First-principles data

We ran vdW-DF-cx on monoclinic Mo₃TaS₇Te [Cm, monoclinic] (-1.5% biaxial strain in the (100) plane) and found that its elastic strain energy is 6.516 meV atom⁻¹ and its average in-plane stress (tensile positive) is -3.702 GPa. When double perovskite TiCa₂SiO₆ (+1.5% biaxial strain in the (001) plane) is calculated with rigid-ion Morse (force field), the elastic strain energy is 3.511 meV atom⁻¹ and the average in-plane stress (tensile positive) is 3.489 GPa. We ran MEAM (force field) on 2H-silicon carbide [P6₃mc, hexagonal] (+2.4% biaxial strain in the (10-10) plane, other dimensions held) and found that its elastic strain energy is 20.32 meV atom⁻¹ and its average in-plane stress (tensile positive) is 12.46 GPa. We ran PBEsol on monoclinic Al₃Ga₃N₅P [Cm, monoclinic] (+3% biaxial strain in the (001) plane, other dimensions held) and found that its elastic strain energy is 23.87 meV atom⁻¹ and its average in-plane stress (tensile positive) is 9.881 GPa.